[r2SCAN+rVV10 shifted to the HSE06 gap] orthorhombic indium(I) fluoride in No. 39: refractive index for 589 nm light polarised parallel to the a-axis = 2.74, index of refraction for b-polarized light (589 nm) = 3.75, refractive index along the c axis at 589 nm = 3.74
[r2SCAN+rVV10 shifted to the HSE06 gap] orthorhombic H₄N₂SO₂ in No. 43: refractive index for 589 nm light polarised parallel to the a-axis = 1.65, index of refraction for b-polarized light (589 nm) = 1.63, refractive index along the c axis at 589 nm = 1.57
[r2SCAN+U+rVV10 shifted to the HSE06 gap] trigonal Rb₃PbMn₂Br₉ in No. 164: n_o(589 nm) = 1.97, refractive index along the c axis at 589 nm = 1.98
[r2SCAN shifted to the HSE06 gap] Ce6CdSi2S14 in P3: n_o(589 nm) = 2.44, refractive index along the c axis at 589 nm = 2.47
[r2SCAN shifted to the HSE06 gap] orthorhombic Na₃GaP₂ in No. 72: refractive index for 589 nm light polarised parallel to the a-axis = 3.18, index of refraction for b-polarized light (589 nm) = 3.16, refractive index along the c axis at 589 nm = 3.35
[r2SCAN shifted to the HSE06 gap] trigonal KAlCr₂O₈ in No. 164: n_o(589 nm) = 2.08, refractive index along the c axis at 589 nm = 2.10
[r2SCAN shifted to the HSE06 gap + spin-orbit coupling] monoclinic CsBiSnTe₃ in No. 11: index of refraction for b-polarized light (589 nm) = 3.47, n (λ = 589 nm, E at 19° to a) = 3.76, 589 nm refractive index for polarization 41° off the c-axis = 4.25
[r2SCAN shifted to the HSE06 gap] tetragonal La₅InS₈ in No. 82: n_o(589 nm) = 3.47, refractive index along the c axis at 589 nm = 3.20
[r2SCAN+rVV10 shifted to the HSE06 gap] C3H11IN2 in P21/c: n (λ = 589 nm, E at 35° to a) = 1.70, index of refraction for b-polarized light (589 nm) = 1.72, 589 nm refractive index for polarization 21° off the c-axis = 1.73
[r2SCAN+rVV10 shifted to the HSE06 gap] monoclinic RbCuAu₂S₂ in No. 12: 589 nm refractive index for polarization 11° off the c-axis = 2.36, n (λ = 589 nm, E at 11° to a) = 2.78, index of refraction for b-polarized light (589 nm) = 2.87
[r2SCAN+U shifted to the HSE06 gap] orthorhombic Ra₂LaCu₂CoO₇ in No. 47: refractive index for 589 nm light polarised parallel to the a-axis = 3.28, index of refraction for b-polarized light (589 nm) = 3.70, refractive index along the c axis at 589 nm = 2.73
[r2SCAN shifted to the HSE06 gap] Al2O3 in Pna21: refractive index for 589 nm light polarised parallel to the a-axis = 1.71, index of refraction for b-polarized light (589 nm) = 1.71, refractive index along the c axis at 589 nm = 1.70 [experiment: Al2O3 (sapphire, R-3c): refractive index = 1.769 (single crystal, at 579 nm, in the basal plane, 298 K), refractive index = 1.73 (single crystal, at 2000 nm, along c)]